Calculated properties

We ran HSE on D03 triiron silicide (uniaxial strain ε = -0.8% along [001]) (remark: doubtful) and found that its strain energy E<sub>s</sub> is -25.13 meV atom⁻¹ and its σ (uniaxial, tension positive) is 11.05 GPa.
We ran LDA+SOC on the barium calcium silver arsenide BaCaAg<sub>2</sub>As<sub>2</sub> [#164] ((11-20) plane strained biaxially by +2%) and found that its strain energy E<sub>s</sub> is 6.284 meV atom⁻¹ and its avg. in-plane stress (+ = tension) is 2.113 GPa.
When BaSr3O4 [Pm-3m] (-1% biaxial strain in the (001) plane) is calculated with GGA-PBEsol, the strain energy E<sub>s</sub> is 2.395 meV atom⁻¹ and the avg. in-plane stress (+ = tension) is -2.017 GPa.
When GaAl<sub>2</sub>BP<sub>4</sub> [#156] ((0001) plane strained biaxially by +1%) is calculated with GFN1-xTB (tight binding), the strain energy E<sub>s</sub> is 2.126 meV atom⁻¹ and the avg. in-plane stress (+ = tension) is 1.729 GPa.
We ran MACE-MPA-0+D3(BJ) (machine-learned potential) on 1T-hafnium disulfide (uniaxial strain ε = +1% along [1-100]) and found that its strain energy E<sub>s</sub> is 0.961 meV atom⁻¹ and its σ (uniaxial, tension positive) is 1.417 GPa.
When CaCuTeF [#129] ((001) plane strained biaxially by -1.5%) is calculated with r²SCAN, the strain energy E<sub>s</sub> is 2.732 meV atom⁻¹ and the avg. in-plane stress (+ = tension) is -1.587 GPa.
When the scandium indium aluminum nitride ScInAl<sub>2</sub>N<sub>4</sub> [#10] ((001) plane strained biaxially by -1%) is calculated with GGA-PBEsol, the strain energy E<sub>s</sub> is 3.590 meV atom⁻¹ and the avg. in-plane stress (+ = tension) is -5.516 GPa.
When hafnium diselenide (HfSe<sub>2</sub>) [#166] (under biaxial strain of +3% in the (0001) plane, other dimensions fixed) is calculated with LDA, the strain energy E<sub>s</sub> is 18.15 meV atom⁻¹ and the avg. in-plane stress (+ = tension) is 3.839 GPa.
When the magnesium cadmium zinc sulfide MgCdZn<sub>2</sub>S<sub>4</sub> [#121] (uniaxial strain ε = -1.5% along [110]) is calculated with GGA-PBEsol, the strain energy E<sub>s</sub> is 1.089 meV atom⁻¹ and the σ (uniaxial, tension positive) is -1.096 GPa.
When ordered Hf<sub>0.75</sub>Ti<sub>0.25</sub>O<sub>2</sub> [#12] ((001) plane strained biaxially by -1.6%) is calculated with r²SCAN+D3(BJ), the strain energy E<sub>s</sub> is 6.141 meV atom⁻¹ and the avg. in-plane stress (+ = tension) is -5.144 GPa.
We ran r²SCAN+rVV10 on the magnesium molybdenum selenide MgMoSe<sub>4</sub> [#15] (under biaxial strain of +3% in the (010) plane, other dimensions fixed) and found that its strain energy E<sub>s</sub> is 12.38 meV atom⁻¹ and its avg. in-plane stress (+ = tension) is 2.597 GPa.
We ran PET-MAD-S 1.6 (machine-learned potential) on Rb<sub>3</sub>NbSeTe<sub>3</sub> [#160] ((0001) plane strained biaxially by -1.2%) and found that its strain energy E<sub>s</sub> is 0.828 meV atom⁻¹ and its avg. in-plane stress (+ = tension) is -0.262 GPa.
When Mg4STe3 [Cm] (-1% biaxial strain in the (001) plane) is calculated with rMS-RPBEl, the strain energy E<sub>s</sub> is 1.019 meV atom⁻¹ and the avg. in-plane stress (+ = tension) is -0.509 GPa.
We ran GGA-PBEsol on ZnAl<sub>2</sub>SeTe<sub>3</sub> [#1] (uniaxial strain ε = -0.75% along [001]) and found that its strain energy E<sub>s</sub> is 0.275 meV atom⁻¹ and its σ (uniaxial, tension positive) is -0.415 GPa.
We ran PET-OMAD-S (machine-learned potential) on TiSi<sub>3</sub>C<sub>4</sub> [#156] (uniaxial strain ε = +1.6% along [0001]) and found that its strain energy E<sub>s</sub> is 3.571 meV atom⁻¹ and its σ (uniaxial, tension positive) is 6.319 GPa.
When B2 PdAl ((001) plane strained biaxially by -1.2%) is calculated with EAM (force field), the strain energy E<sub>s</sub> is -2.430 meV atom⁻¹ and the avg. in-plane stress (+ = tension) is 1.778 GPa.